Simulation summary

r2SCAN+rVV10 gives an F atom (in F4Mo; bonded to Mo; accepting an H bond from O; one of 2 alike) of the adsorbed product of the step O-H* + O-MoF5* → (O)2MoF4* + HF (earlier: MoF6 binds at O-H and loses F as HF) on amorphous InGaZnO₄ with a surface OH density of 6.9 nm⁻² (coverage 0.86 per nm²) (remark: one small patch, and a learned potential made the glass; the surface is metastable, as it has a lower form; the product may have lower forms) a bond length d(F-Mo) of 1.94 Å, a H···A hydrogen-bond length (accepted from O) of 1.89 Å and a z coordinate relative to the highest non-hydrogen atom of the slab without adsorbate of 0.6 Å.